{"formula": "Ba3NiRu2Ir3Sb4As2", "sg": "C2", "xc": "r²SCAN", "average DOS within approximately ±0.4 eV of the Fermi level [states/eV per atom]": 0.558, "mixing enthalpy with respect to F222 Ba3NiRu2Ir3As6 and F222 Ba3NiRu2Ir3Sb6 [meV/atom]": 9.223}
{"formula": "MgScHfFe", "sg": "#99", "xc": "r²SCAN+rVV10", "average DOS within approximately ±0.2 eV of the Fermi level [states/eV per atom]": 0.670, "⟨v_F⟩ [10⁵ m/s]": 3.808}
{"formula": "SnPtO4", "sg": "#109", "case": "O-site N (next to 1 Pt and 2 Sn), 1 in 16", "xc": "GGA-PBEsol", "remark": "doubtful: the cell isn't fully relaxed", "total spin moment per cell [μB]": 1, "maximum site-projected spin moment [μB]": 0.502}
{"formula": "MoCoGa", "sg": "I4mm", "case": "neutral Ga vacancy, 27-atom cell, from the pure elements", "xc": "HSE", "remark": "doubtful: it includes the strain energy of another functional's geometry", "formation energy E_f [eV]": 1.27}
{"formula": "Ni5O8", "sg": "C2/m", "case": "(100) surface, 4.5 Å film", "xc": "PET-OMat-S (machine-learned potential)", "remark": "not the ground state", "surface energy per unit area [J/m2]": 0.81}
{"formula": "InGaSe2", "sg": "#44", "case": "sheet, 2 layers", "xc": "r²SCAN+D3(BJ)", "EA [eV]": 4.18}
{"formula": "Ti8MnWCo2", "sg": "#12", "xc": "HSE", "ΔE_f [eV per atom]": 0.07}
{"formula": "Y9Al3SO2", "sg": "#164", "xc": "GGA-PBEsol", "ΔE_f [eV per atom]": -1.24}
{"formula": "LaAu2Ge2", "sg": "#129", "xc": "r²SCAN+SOC", "average DOS within approximately ±0.4 eV of the Fermi level [states/eV per atom]": 0.332}
{"formula": "NiGe", "sg": "#129", "case": "(001) face, 4.8 Å film", "xc": "HSE", "calculated band-gap energy [eV]": 0.00}
{"formula": "TiV5", "sg": "#12", "case": "(110) face, 3.6 Å film", "xc": "PET-OMat-S (machine-learned potential)", "surface energy per unit area [J/m2]": 2.36}
{"formula": "HfZr3N2", "sg": "#65", "case": "neutral H interstitial, 24-atom cell", "xc": "r²SCAN", "average DOS within approximately ±0.4 eV of the Fermi level [states/eV per atom]": 0.391}